Formula, Space group, Case, Functional, Remark, Result
amorphous Ta2O5 with 4.7 OH per nm², -, "reaction [C5H7O2]* + Ru(tmm)(CO)3 → [C5H7O2]Ru(tmm)(CO)2* + CO (Ru(tmm)(CO)3 = tricarbonyl(trimethylenemethane)ruthenium) at a full inhibitor layer of acetylacetone (enol) (bound by Hacac + OH* → C5H7O2* + H2O; 3.1 per nm²), less one molecule per cell,, 1.27 nm² cell", ωB97M-V//r2SCAN+rVV10, not checked against measurements; one patch of a glass that a learned potential made; the slab has a lower form, "apparent barrier (transition state vs. separated reactants) 0.75 eV; energy barrier with respect to the adsorbed state 1.63 eV; reaction energy before product desorption, relative to the separated reactants 0.17 eV; overall reaction energy, separated reactants to separated products 0.42 eV"
single Sb impurity atom in fluorosilicate glass (FSG) (SiOF) with 7% F, -, "q = -1, E_F = E_g/2 above the VBM, average of the lowest-energy sites of all cells", DD-PBE0 on r2SCAN geometries, not checked against measurements; the glass is a bond-switching model, solution energy (atomic Sb reference) 3.56 eV
monoclinic β-Ga₂O₃ (C2/m) with 2.5% of the Ga atoms replaced by Nb (9.5×10²⁰ cm⁻³), -, "periodic supercell, dopant charge state q = 0, site next to 6 O, undoped r2SCAN cell parameters, site point group m, SOC not included", r2SCAN, "not checked against measurements; dopant states pin the Fermi level, so the carrier count is an estimate", "theoretical ⟨E⟩ − E_v of the majority-spin impurity band in the bandgap 2.89 eV; theoretical low-energy edge of the spin-majority impurity band (IB) in the forbidden gap, measured from the VB top 2.87 eV; theoretical in-gap impurity band (IB) upper edge for majority spin (VBM = 0) 2.90 eV; occupation of the spin-up (majority) impurity band in the bandgap 100 %; fraction of the majority-spin in-gap impurity band localized on Nb 79 %; percentage of the dopant-induced majority-spin band in the gap residing on the atoms next to niobium 9 %"
"O at the [12̄10](101̄3) STGB in hcp Ru (tilt axis [12̄10], boundary plane (101̄3))", -, 0.67 nm² per solute atom, RPBE, the same calculation in r2SCAN missed its lab check, "segregation energy at the most stable site, relative to an interstitial site in bulk Ru (negative = favorable segregation) -0.97 eV"
amorphous InGaZnO4 of low density (4.75 g/cm³), -, "O atom (bonded to 2 In and 2 Zn; 2.79 Å from the defect) at an O vacancy holding one H (charge -1; as H on metal; the missing O was bonded to 2 In and 1 Ga; nearest metals Ga at 1.7 Å, In at 1.9 Å, Ga at 3.3 Å, Zn at 3.6 Å and In at 3.7 Å)", r2SCAN, "not checked against measurements; a learned potential made the glass; it may ionize in a larger cell; metals trap two of the electrons, and in HSE06 such forms are almost never as stable as charge +1; without the cell's charged background, about 0.2 eV higher per unit of positive charge; with the core hole its sign may differ", O 1s XPS binding energy shift (initial-state approximation) referenced to the mean of all O sites in the defect-free film -0.51 eV; initial-state O 1s core-level binding energy shift relative to the same atom in the defect-free structure -0.21 eV
cyclo[CH(O)CH2CHCHCHCH] adsorbed on Rh(111), -, -, rev-vdW-DF2, this method missed its lab check, "formation energy referenced to gas-phase H₂O, CH₄ and H₂ 5.19 eV"
aqueous-phase Si-Si bond-breaking reaction of HF₂⁻ with SiH₂-SiH₂ in cyclic SiH₂(SiH₂)₃ (a model compound for amorphous Si), -, "microsolvated by 3 extra waters, 1 mol/L etchant, associative route", r2SCAN-D4/SMD//B3LYP-D4, "this method missed its lab check; no saddle was found, so a constrained structure stands in for it", Gibbs free energy of the third transition state (Si–F bond formation with 2 H transfers) relative to the separated reactants at 25 °C 39.5 kJ/mol
"one H₂O on free-standing 1L h-BN with a ring hexavacancy (6 edge atoms, one H each)", -, physisorbed configuration, HSE06-D3(BJ) on r2SCAN+rVV10 geometries, -, theoretical E_g at Γ (72-atom periodic sheet) 5.58 eV
Br⁻ formation from gas-phase ReBr by electron attachment with loss of atomic Re, -, -, B2GP-PLYP-D3(BJ)//ωB97X-D3(BJ), not checked against measurements; a ground state's spin is unsure, thermochemical threshold at 0 K -0.72 eV
monoclinic HfO₂, P2₁/c, "Ti_{Hf} center, charge +1, spin 1/2, about C1 symmetry, nucleus: Hf with 7 O at 2.03 to 2.27 Å, 2.27 Å from the atom with the most spin", r2SCAN on HSE06 geometries, -, ∫(ρ↑ − ρ↓) dV over the atom's Voronoi cell -0.011 electrons
ZrSi₂, Cmcm, "O substituting for Si in an off-center position, Si (4c), 1NN: Si, 2.39 Å", r2SCAN, not checked against measurements, "formation energy relative to the most stable O site in the extreme Zr-rich limit, where a native defect has zero formation energy 0.00 eV; formation energy relative to the most stable O site in the extreme Si-rich limit, where a native defect has zero formation energy 1.01 eV; ΔE_f relative to the most stable O site (midpoint chemical potentials) 0.00 eV"
HfN, Fm3̄m, "vacancy-mediated migration of Au, substitutional on the N site, paired with V_N", r2SCAN, -, "Q_B(Au, TS) from Bader charge analysis -1.66 e; transition-state gold magnetic moment 0.0 μB; relaxation volume at the saddle point 21.8 Å^3; minimum Au-Hf distance at the transition state 2.30 Å; minimum Au-N distance at the transition state 2.87 Å"
ZnO, P63mc, "I1 stacking fault on (0001), under 3% tensile strain along the plane's normal, counting the work against that constant stress", LDA on r2SCAN geometries, -, "−eΔφ across the fault, going toward the cation face (φ = electrostatic potential) -0.051 eV"
the reaction PF2O* → PF2* + O* on Co(0001), -, -, r2SCAN+rVV10//rev-vdW-DF2, the same calculation in rev-vdW-DF2 missed its lab check, activation barrier relative to the adsorbed reactant 1.26 eV
reaction MoH2Cp2* + H* → MoHCp2* + H2* on Mo(110), -, -, harmonic transition-state theory on r2SCAN+rVV10//rev-vdW-DF2, "the same calculation in rev-vdW-DF2 missed its lab check on barriers; only an estimate, as no saddle converged", "log10 of the forward rate constant in s⁻¹ at 200 °C, per site at unit coverages -4.0; log10 of the forward rate constant in s⁻¹ at 300 °C, per site at unit coverages -0.6; log10 of the forward rate constant in s⁻¹ at 400 °C, per site at unit coverages 1.8; log10 of the reverse rate constant in s⁻¹ at 300 °C, per site at unit coverages -9.8"
a-In–Ga–Zn–O with cation ratio In:Ga:Zn = 4:2:3, -, "O atom (of a hydroxyl; neighbours Zn at 2.02 Å (which has 4 O), In at 2.29 Å (6 O), Zn at 2.32 Å (5 O); H at 0.970 Å; 0.97 Å from the defect) at interstitial H (charge +1; as a hydroxyl; nearest metals Zn at 2.3 Å, Zn at 2.6 Å, Zn at 2.7 Å, In at 2.8 Å and In at 2.8 Å), spectrum broadened by 1 eV, photon energies calibrated using the experimental ZnO peak", r2SCAN with a full core hole, not checked against measurements; a learned potential made the glass, maximum cross-section σ_max of the 1st of 3 O K-edge absorption peaks 1.37 Mb; peak absorption cross section at the oxygen K edge (2nd peak out of 3) 0.74 Mb; σ_abs at the 3rd of 3 O K-edge peaks 0.48 Mb
Cu, Fm3̄m, Ag replacing Cu at the peak of the γ-surface path for a 1/6[112̄] displacement on (111), RPBE on r2SCAN geometries, not checked against measurements, segregation energy at the site closest to the fault plane (negative = bound) -0.059 eV
the bcc Mo(110) / 7 atomic planes of N-terminated rock-salt TiN(111) / fcc Cu(111) junction, -, "listed from the bottom up, matched at 10:9:12 surface cells, strained by up to 1.9%, each crystal's close-packed rows turned from the last one's by 0° then 29°", LAK + Landauer transport, the same calculation in r2SCAN missed its lab check on sharp joins of pure metals; an idealized interface, "RA product 5.82 fΩ m²; R̄ (incident from bottom Mo) 86.8 %; ⟨R⟩ for electrons impinging from the top Cu lead 86.6 %; area-normalised Landauer conductance, G/A 0.1490 ×10¹⁵ S/m²"
amorphous In-Ga-Zn oxide (In:Ga:Zn = 2:1:1), -, "Zn atom (bonded to 4 O; 3.72 Å from the defect) at interstitial H (charge -1; as a hydroxyl; nearest metals Ga at 2.4 Å, Ga at 2.7 Å, In at 2.7 Å, Ga at 2.8 Å and Ga at 3.1 Å)", r2SCAN, "not checked against measurements; a learned potential made the glass; the structure isn't a minimum in HSE06; it may ionize in a larger cell; metals trap two of the electrons, and in HSE06 such forms are almost never as stable as charge +1; without the cell's charged background, about 0.2 eV higher per unit of positive charge; with the core hole its sign may differ", Zn 1s XPS binding energy shift (initial-state approximation) referenced to the mean of all Zn sites in the defect-free film 0.16 eV; initial-state Zn 1s core-level binding energy shift relative to the same atom in the defect-free structure 0.01 eV
cubic rocksalt (B1) AlN with 16.7% yttrium substitution on the cation sublattice, -, "fully relaxed, single Al₄₀Y₈N₄₈ SQS", r2SCAN+rVV10, -, "effective coordination number of Al 5.5; d_mean(Al), bond length 2.050 Å; effective coordination number of Y 5.8; d_mean(Y), bond length 2.259 Å; effective coordination number of N 5.4; d_mean(N), bond length 2.073 Å"
a-In–Ga–Zn–O with cation ratio In:Ga:Zn = 1:3:2, -, "O atom (of a hydroxyl; neighbours Ga at 1.88 Å (which has 4 O), Zn at 1.97 Å (4 O), Zn at 2.39 Å (5 O); H at 0.981 Å; 0.98 Å from the defect) at interstitial H (charge +1; as a hydroxyl; nearest metals Ga at 2.3 Å, Zn at 2.4 Å, Zn at 2.7 Å, Zn at 2.7 Å and Ga at 3.2 Å), spectrum broadened by 1 eV, photon energies calibrated using the experimental ZnO peak", LAK with a full core hole on r2SCAN geometries, not checked against measurements; a learned potential made the glass, maximum cross-section σ_max of the 1st of 2 O K-edge absorption peaks 1.86 Mb; peak absorption cross section at the oxygen K edge (2nd peak out of 2) 0.55 Mb
"In₂O₃(111) (bixbyite, clean surface)", -, "O atom (in ClMoO2; bonded to Mo, and to In of the surface; one of 2 alike) of the adsorbed product of the step MoO2Cl2 → MoO2Cl* + Cl*, surface concentration Γ = 0.56 nm⁻²", PBEsol ΔSCF on r2SCAN+rVV10 geometries, "its lab check passed, but had no case like this; the product may have lower forms", "O 1s core ionization energy (relative to the vacuum level of the surface with no adsorbate, calibrated using one experimental peak) 536.52 eV; E_B(O 1s) − E_B(substrate O 1s) 1.42 eV"
ligand exchange reaction [Hf(OH)₂(H₂O)₆]²⁺ + NH₃ → [Hf(NH₃)(OH)₂(H₂O)₅]²⁺ + H₂O in water, -, -, ωB97M-V/C-PCM//B3LYP-D4 with no outer waters, "not checked against measurements, and ωB97M-V/SMD's mean absolute error on binding constants is 8.1 log units", logarithm of the equilibrium constant (log_10 K) at 25 °C 3.5
aqueous [CeF5(OH)]³⁻, -, "octahedral, doublet", ωB97M-V/SMD//B3LYP-D4 with no outer waters, -, IAO-derived charge on the cerium atom 1.21 e; mean partial charge per fluorine ligand in the intrinsic atomic orbital basis -0.71 e; IAO charge on the hydroxide ligand -0.68 e; most positive H atomic charge (IAO) 0.353 e; atomic spin population of cerium 1.02